Computed values

## tetragonal Fe4Pt4Ge in I4/mmm
r²SCAN results
formation energy: -0.2 eV per atom

## monoclinic IrCu3 in P2/c
r²SCAN results
formation energy: 0.0 eV per atom

## Zr2SiAsSe2 in P-4m2
r²SCAN results
formation energy: -1.2 eV per atom

## triclinic K5V2O6(O2)3 in P1
r²SCAN results
formation energy: -1.8 eV per atom

## rhombohedral K5Li3Ba4Mg4H24 in R3m
r²SCAN results
formation energy: -0.4 eV per atom

## monoclinic Ga3Al5O12 in C2/m
HSE06 results
formation energy: -2.7 eV per atom

## triclinic Bi2GaZrVO9 in P1
r2SCAN+rVV10 results
formation energy: -2.3 eV per atom

## orthorhombic Ba2PbO2(SO4) in Cmc21
r²SCAN results
formation energy: -2.2 eV per atom

## TaSbO4 in Pbcn
r²SCAN results
formation energy: -2.3 eV per atom

## SiB4CP4 in Cm
r2SCAN+rVV10 results
formation energy: -0.4 eV per atom

## hexagonal SrCaBi2 in P-6m2
r2SCAN+rVV10 results
formation energy: -1.0 eV per atom

## HgF2·H2O in P21/c
r2SCAN+rVV10 results
formation energy: -1.3 eV per atom

## orthorhombic Sr4HfTi2O10 in Cmcm
HSE06 results
formation energy: -3.3 eV per atom

## monoclinic Er3Ru2GaGe2 in C2/m
r²SCAN results
formation energy: -0.8 eV per atom

## monoclinic Mg2Nb3N5 in C2/m
r²SCAN results
formation energy: -1.3 eV per atom

## orthorhombic Y2NiRhAs2 in Pmmn
r²SCAN results
formation energy: -1.2 eV per atom

## tetragonal LuZnGaO4 in P4122
HSE06 results
formation energy: -2.4 eV per atom

## trigonal Rb2AgPbBiTe4 in P3m1
r2SCAN+rVV10 results
formation energy: -0.7 eV per atom

## rhombohedral Zr7Rh3B16 in R-3m
r²SCAN results
formation energy: -0.9 eV per atom

## monoclinic LiSrLa3ZnSb2O12 in P21
r²SCAN results
formation energy: -2.7 eV per atom

## tetragonal NaCa12BiSn4Te18 in P4/mmm
r²SCAN results
formation energy: -1.4 eV per atom

## triclinic SrMg5Sn3N8 in P1
r²SCAN results
formation energy: -0.5 eV per atom

## Nb17Se3S4 in P4mm
r2SCAN+rVV10 results
formation energy: -0.6 eV per atom

## Mg2CdAs2 in Ibca
r²SCAN results
formation energy: -0.6 eV per atom